compound & space group & system & lab value & theory & remark & result \\
\hline
AuIn2 & - & (110) film, about 9 Å thick & - & GGA-PBEsol & - & unit-cell parameter a 4.617 Å; b-axis length 6.530 Å; mean nearest-neighbour (NN) spacing 2.821 Å; out-of-plane distance between the outermost atoms 7.277 Å \\
GdY$_5$ & Amm2 & - & - & GGA-PBEsol & - & unit-cell parameter a 5.609 Å; b-axis length 3.585 Å; unit cell dimension c 18.64 Å; density 5.333 g cm⁻³; mean nearest-neighbour (NN) spacing 3.483 Å; minimum atomic pair distance r$_{min}$ 3.481 Å \\
Ni$_2$GeSi & P2$_1$/m & - & - & GGA-PBE & - & unit-cell parameter a 5.292 Å; b-axis length 3.405 Å; unit cell dimension c 5.769 Å; density 6.966 g cm⁻³; mean nearest-neighbour (NN) spacing 2.317 Å; lattice parameter β (conventional cell) 90.03 degrees \\
Pb$_2$SeTe & P$\bar{1}$ & arsenic on the selenium site, on 1 of 8 sublattice sites & - & r²SCAN & doubtful: the cells may differ in a second way, such as a distortion that only some of them made, so their differences needn't come from the stated change & unit-cell parameter a 4.478 Å; b-axis length 7.786 Å; unit cell dimension c 7.767 Å; per-atom volume change ΔV/V$_0$ -0.685 % \\
ScGaN2 & R-3m & Ca substituting for Sc, 14.3% Ca & - & GGA-PBEsol & - & unit-cell parameter a 3.126 Å; unit cell dimension c 14.81 Å; avg. dopant–NN distance (6 neighbors) 2.312 Å; per-atom volume change ΔV/V$_0$ 1.779 % \\
WMo$_2$Si$_6$ & C222 & - & - & r²SCAN & - & unit-cell parameter a 4.586 Å; b-axis length 7.939 Å; unit cell dimension c 6.591 Å \\
gold & Im$\bar{3}$m & - & Au (native gold, Fm-3m): density 19.3 g/cm³ & r²SCAN & - & unit-cell parameter a 3.280 Å; density 18.54 g cm⁻³; mean nearest-neighbour (NN) spacing 2.841 Å; Au–neighbour distance averaged over the 8 closest atoms 2.841 Å \\
Li3PS4 & I-42m & - & - & DFT-LDA & - & unit-cell parameter a 5.458 Å; unit cell dimension c 9.821 Å; density 2.044 g cm⁻³; mean nearest-neighbour (NN) spacing 2.170 Å; mean nearest-neighbour distance of S 2.044 Å \\
fcc magnesium & - & - & - & r²SCAN & - & unit-cell parameter a 4.483 Å \\
Li$_2$TaNbO$_6$ & R3 & hafnium on the tantalum site, on 1 of 4 sublattice sites & - & GGA-PBEsol & - & unit-cell parameter a 5.149 Å; unit cell dimension c 13.86 Å; avg. dopant–NN distance (6 neighbors) 2.061 Å; per-atom volume change ΔV/V$_0$ 0.931 % \\
2H β-gallium selenide & - & - & a = 3.755 Å (β (GaS type), β assignment uncertain), density 5.03 g/cm³ (hexagonal) & PBE+D3(BJ) & - & unit-cell parameter a 3.770 Å; unit cell dimension c 15.94 Å; density 5.033 g cm⁻³; mean nearest-neighbour (NN) spacing 2.460 Å; average layer spacing d$_{avg}$ 7.972 Å \\
WMoS$_2$Se$_2$ & P$\bar{3}$m1 & - & - & PBE+D3(BJ) & - & unit-cell parameter a 3.212 Å; unit cell dimension c 24.86 Å \\